InSn5 in F222, +2% biaxial strain in the (001) plane, other dimensions held / DFT (LDA) / mean density of states in a window of roughly ±0.2 eV centred on E_F: 0.535 states/eV per atom
TaTiN2 in P4/mmm, +1.6% biaxial strain in the (001) plane / DFT-PBEsol / mean density of states in a window of roughly ±0.2 eV centred on E_F: 0.423 states/eV per atom / average electron speed at the Fermi level: 8.678 10⁵ m/s
SnHgSe2 in P-6m2 / rev-vdW-DF2 / mean density of states in a window of roughly ±0.2 eV centred on E_F: 0.194 states/eV per atom
Pt3PdGeSi3 in Pm / DFT (LDA) / mean density of states in a window of roughly ±0.2 eV centred on E_F: 0.234 states/eV per atom
NaSrSn2O6 in Cmmm / DFT-r2SCAN / mean density of states in a window of roughly ±0.2 eV centred on E_F: 0.579 states/eV per atom
rock-salt hafnium nitride in Fm-3m / DFT-PBE / mean density of states in a window of roughly ±0.2 eV centred on E_F: 0.314 states/eV per atom / average electron speed at the Fermi level: 10.58 10⁵ m/s
B2 AuZn, -2.4% biaxial strain in the (001) plane / PBEsol+SOC / mean density of states in a window of roughly ±0.2 eV centred on E_F: 0.234 states/eV per atom / average electron speed at the Fermi level: 14.82 10⁵ m/s
costibite cobalt antimony sulfide / DFT (LDA) / mean density of states in a window of roughly ±0.2 eV centred on E_F: 0.179 states/eV per atom